DFT results

Q: What does DFT-PBEsol give for the (110) surface of MgHfPt2Sb2 [I-42d] (11.1 Å film)?
A: The work function φ is 4.24 eV.

Q: What does r2SCAN+rVV10 give for the (110) surface plane of tetragonal CrRu5Al4 [P4/mmm, tetragonal] (slab thickness = 6.3 Å) (remark: doubtful)?
A: The work function φ is 4.85 eV.

Task: estimate the rSCAN result for a sheet of YInSe3 [P3m1] (2 layers) (remark: doubtful).
Answer: work function φ 7.12 eV

Task: estimate the DFT-PBEsol result for the (110) surface of VW3 [Fm-3m] (4.4 Å film).
Answer: work function φ 4.77 eV

Q: What does vdW-DF3-opt1 give for a (110) slab of MgInSnBi (thickness: approx. 7 Å, indexing: ordered cell, substitution: Cd for outermost In)?
A: The work function φ is 4.25 eV.

Q: What does DFT-PBEsol give for the (010) surface plane of monoclinic ScHf5C6 [C2/m, monoclinic] (slab thickness = 14.7 Å)?
A: The work function φ is 3.83 eV.

Q: What does DFT-r2SCAN give for the (10-10) surface plane of hexagonal MnAl6Si2 [P-62m, hexagonal] (slab thickness = 11.8 Å)?
A: The work function φ is 3.69 eV.

Q: What does DFT-r2SCAN give for a (010) film of LaNi2Zn5 (about 7 Å thick (on the ordered crystal's own axes), with Hg for the outermost Zn)?
A: The work function φ is 3.94 eV.

Q: What does BEEF-vdW give for the (100) surface plane of orthorhombic ZrNb2C2 [Immm, orthorhombic] (slab thickness = 4.8 Å)?
A: The work function φ is 3.72 eV.

Q: What does r2SCAN+SOC give for the (010) surface plane of orthorhombic Ag2H2F5 [Immm, orthorhombic] (slab thickness = 4.8 Å)?
A: The work function φ is 7.38 eV.

Q: What does rev-vdW-DF2 give for the (10-10) surface plane of trigonal Mg2Sc3Pd4 [P-3m1, trigonal] (slab thickness = 7.9 Å)?
A: The work function φ is 3.60 eV.

Q: What does DFT-PBEsol give for the (10-10) surface plane of hexagonal Ru5Ir [P-62m, hexagonal] (slab thickness = 12.1 Å)?
A: The work function φ is 4.48 eV.